{"formula": "IrLa6Te2", "sg": "P-62m, hexagonal", "xc": "MACE-MPA-0 (machine-learned potential)", "bulk modulus B0 [GPa]": 56}
{"formula": "Pt2Ni4Al9", "sg": "R3, rhombohedral", "xc": "MACE-MPA-0 (machine-learned potential)", "bulk modulus B0 [GPa]": 146}
{"formula": "MnCo4Ga5", "sg": "P4/mmm", "xc": "DFT (PBEsol)", "bulk modulus B0 [GPa]": 181}
{"formula": "Bi2Ir", "sg": "C2/m, monoclinic", "xc": "r2SCAN meta-GGA", "bulk modulus B0 [GPa]": 39}
{"formula": "Al2CrV3C2", "sg": "P3m1, trigonal", "xc": "DFT (PBEsol)", "bulk modulus B0 [GPa]": 188}
{"formula": "Ag2Cu4La2Sr", "sg": "Amm2, orthorhombic", "xc": "PET-OMAD-S (machine-learned potential)", "remark": "doubtful: it relaxed to a cell whose proportions differ from the given one's by over 8%", "bulk modulus B0 [GPa]": 55}
{"formula": "InAl4AsPSb3", "sg": "Cm", "xc": "PET-MAD-S 1.6+D3(BJ) (machine-learned potential)", "bulk modulus B0 [GPa]": 58}
{"formula": "V3Te", "sg": "Pm-3n", "xc": "WC", "bulk modulus B0 [GPa]": 188}
{"formula": "ZnInLaTe3", "sg": "P21/m, monoclinic", "xc": "r2SCAN meta-GGA", "bulk modulus B0 [GPa]": 20}
{"formula": "TiSrBa5O8", "sg": "Immm, orthorhombic", "xc": "SevenNet-l3i5+D3(BJ) (machine-learned potential)", "bulk modulus B0 [GPa]": 76}
{"formula": "Ni2Hf3Ge3", "sg": "Cmcm, orthorhombic", "xc": "SevenNet-0 (machine-learned potential)", "bulk modulus B0 [GPa]": 151}
{"formula": "Pd5Pt", "sg": "P-6m2, hexagonal", "xc": "DFT (PBEsol)", "bulk modulus B0 [GPa]": 216}
{"formula": "Al3NiMn2", "sg": "P4/mmm, tetragonal", "xc": "DFT (PBEsol)", "bulk modulus B0 [GPa]": 150}
{"formula": "ZnSc2", "sg": "I4/mmm, tetragonal", "xc": "DFT (PBEsol)", "bulk modulus B0 [GPa]": 70}
{"formula": "Sn2Hg2Ag4SeS7", "sg": "P1, triclinic", "xc": "SevenNet-0 (machine-learned potential)", "bulk modulus B0 [GPa]": 46}
{"formula": "Nb8TaTi2", "sg": "C2/m, monoclinic", "xc": "DFT (PBEsol)", "bulk modulus B0 [GPa]": 168}